First-principles data

At the HSE06 on r²SCAN+rVV10 geometries level, a nonpolar o-phase (Pbcn) ZrO2 (010) film with 6 layers of metal ions and vacuum on both sides (bare slab, Miller indices for a 5.0 × 5.6 × 5.2 Å cell) (remark: this method missed its lab check; the Pbcn crystal isn't quite a minimum; it may have no barrier to the lower form; only metastable; the k-mesh can miss a band edge) shows an ionisation energy (from the bulk band edge, mean of both faces) of 5.81 eV.
At the HSE06 level, Te on As's site in Al2SbAs [P-4m2] (an ordered alloy) (remark: a further charge may be stable; this method missed its lab check) shows a highest stable charge of 1 e and a lowest stable charge of 0.00 e.
According to PBEsol on rescaled r²SCAN geometries, (110) cleavage of tetragonal SnO2 [P42/mnm] (rutile phase, oxygen termination on both faces, cut through a 0.75 Å interlayer gap) (remark: not checked against measurements) has a relaxed work of separation (both faces together, in the 1×1 cell) of 2.35 J/m², a rigid work of separation (both faces together, unrelaxed) of 3.05 J/m² and a peak traction (in rigid separation, estimated at r2SCAN's peak opening) of 25.1 GPa.
According to HSE06 ΔSCF on r²SCAN geometries, an O atom (neighbours Ga at 1.88 Å (which has 4 O), In at 2.27 Å (5 O), In at 2.28 Å (6 O), In at 2.30 Å (6 O)) in amorphous In-Ga-O with In:Ga = 2:1 (melt-quench model no. 5, without defects) (remark: not checked against measurements; a learned potential made the glass) has a core-level O 1s binding-energy shift (relative to its element's mean in the defect-free film) of 0.49 eV.
According to HISS, interstitial Ag near the interface of amorphous HfO2 on amorphous InGaZn4O7 (3.7 Å into the amorphous InGaZn4O7 from interface 2, bonded to 4 O at charge +5, bonded to 3 O + 3 Zn at charge +1) (remark: one site in one model; includes a wider rearrangement of the stack; involves a charge at which the stack's own anions bond to each other; the defect moves or rebonds away from this site; its depth differs with its charge) has an effective correlation energy U (charge +3) of 0.98 eV and an effective correlation energy U (charge +2) of -1.11 eV.
According to PBE0-D3(BJ) on r²SCAN+rVV10 geometries, the reaction Nb-O + NH3 → Nb-NH2 + H-O of one molecule with one Nb-O bond in a-Nb2O5 (a single typical 2 Å bond between the attacked Nb (bound to 6 O) and the leaving O (bound to 2 Nb, bond angle 148°)) (remark: a learned potential made the glass) has a computed gap of the cell at Γ (before the molecule comes) of 4.87 eV and a computed gap of the cell at Γ (with the molecule beside it, before it reacts) of 4.90 eV.
According to r²SCAN+rVV10, a substrate-free Hf0.5Zr0.5O2 film with a thickness of 8 cation layers, cut parallel to the (101) plane of the polar Pca21 crystal (spontaneous polarization along c, Hf/Zr/Hf/Zr plane sequence, 1 H2O/37 Å² adsorbed on each face, 1 H⁺/37 Å² shifted from the + face to the − face) (remark: not checked against measurements; the bare film is only metastable) has an energy change from the bare film (per cell, taking up H2O, negative if favorable) of -5.296 eV.
According to r²SCAN+rVV10//rev-vdW-DF2, the elementary step Al(CH3)F* → Al(CH3)* + F* on RhAl(110) (Al/Rh termination) precovered with 6.9 Al(CH3) nm⁻² (simulation cell of 1.01 nm² in the surface plane) (remark: this method puts whole depositions too far uphill; the layer rearranges into a higher form than its reference, and a lower one may exist; an adsorbed state may be short-lived; the surface itself rearranges) has a reaction energy (each species adsorbed separately) of 0.50 eV.
According to r2SCAN, P on Si's site with added H near the interface of HfO2 on Si(001) (3.1 Å into the Si from interface 1, the upper (001) face of Si against HfO2) (remark: one site in one model; shallow levels aren't counted; its depth differs with its charge) has a stable charge across the gap of Si of 2 e.
At the r²SCAN on HSE06 geometries level, Pt on Si's site next to interstitial Li in diamond cubic Si [Fd-3m] (charge -1, spin 1, about Cs symmetry, nucleus: Si with 1 Pt at 2.35 Å, 3 Si at 2.35 to 2.40 Å and 1 Li at 2.69 Å, 2.35 Å from the atom with the most spin, mean of 2 alike) (remark: the ground state is unsure; sensitive to the k-mesh; rough, as it's sensitive to the k-mesh; the isotropic part lacks core polarization) shows an isotropic ²⁹Si hyperfine coupling a of -72.0 MHz and an axial ²⁹Si hyperfine coupling b (A∥ = a + 2b) of -9.60 MHz.
According to dielectric-dependent r²SCAN hybrid on r²SCAN geometries, substitutional S on the Sb site at the Sb-core 30° Shockley partial in cubic GaSb [F-43m] (Burgers vector 1/6⟨112⟩, line along ⟨110⟩, glide plane (111), core structure: glide set, with its core atoms paired along the line, one defect per 17.3 Å of line) (remark: the same calculation in r2SCAN missed its lab check in Si; includes the potential of a charged line, which depends on the cell; an electronic state is unsure) has a binding energy to the dislocation (positive if they attract, Fermi level at mid-gap, charge -1 at the core and +1 in the bulk) of 0.83 eV.
According to r²SCAN with HSE06 band edges, Ni on Al's site in Al7BN8 [Cm] (an ordered alloy, on the 4b site with 4 N neighbours at a mean 1.90 Å) (remark: this method missed its lab check on levels) has a zero phonon line (electron capture at charge 0) of 2.79 eV, a relaxation energy (electron capture at charge 0) of 0.76 eV, a mean phonon energy (electron capture at charge 0) of 81 meV, a classical barrier to nonradiative capture (electron capture at charge 0) of 1.35 eV and an emission width at 300 K (electron capture at charge 0) of 0.61 eV.
According to HSE06, interstitial hydrogen close to the interface between Si3N4 and GaN(1-100) (depth of 1.3 Å in amorphous Si3N4 from interface 2, 1 N neighbor(s) in charge state +1, 1 Si neighbor(s) in charge state -1) (remark: one site in one model; a metastable level; the H stays a proton, with its electrons on the stack's own atoms; this method missed its lab check) has a transition level above valence band of GaN (0/-1) of 2.43 eV, a transition level below conduction band of GaN (0/-1) of 0.78 eV, a transition level above valence band of amorphous Si3N4 (0/-1) of 1.44 eV and a transition level below conduction band of amorphous Si3N4 (0/-1) of 3.00 eV.
According to PBE0-D3(BJ) on r²SCAN+rVV10 geometries, one Kr atom in a-TiSi2O6 (at one cell's bottleneck, in a ring of 2 Ti, 4 Si and 6 O atoms, centred 2.2 Å from the nearest atom of the undisturbed glass, closest contact Kr to O 2.73 Å) (remark: not checked against measurements; a learned potential made the glass; bonds of the glass change) has a barrier to permeation (highest point of the easiest path through the glass, relative to the free gas) of 1.92 eV and a barrier to diffusion (highest point of the easiest path through the glass, relative to the lowest site) of 2.20 eV.
According to rev-vdW-DF2//r²SCAN+rVV10, the reaction N-H* + ScCp3 → N-Sc(C5H5)2* + CpH (first ligand exchange) on β-Si3N4(0001) with 6.0 NH2 and 6.0 NH per nm² (1.50 nm² cell) (remark: not checked against measurements) has a reaction energy (from the separated reactants to the separated products) of 0.12 eV, a reaction energy (from the separated reactants to the separated products, at the best site found) of 0.04 eV, a reaction energy (from the separated reactants to the adsorbed products, before desorption) of -0.22 eV and a desorption energy of the gaseous product of 0.34 eV.
At the PBEsol on HSE06 geometries level, a complex of a substitutional beryllium dopant and a substitutional germanium dopant (Be_{C}–Ge_{C}) in diamond (C) (charge -1, spin 1/2, about C3v symmetry, nucleus: Be with 3 C at 1.61 Å and 1 Ge at 1.88 Å, part of the defect, 1.88 Å from the atom with the most spin) shows an isotropic ⁹Be hyperfine coupling a of -23.2 MHz, an axial ⁹Be hyperfine coupling b (A∥ = a + 2b) of -4.15 MHz, a quadrupole coupling eQVzz/h of ⁹Be of 1.79 MHz and a net spin on the atom (in its Voronoi cell) of 0.198 electrons.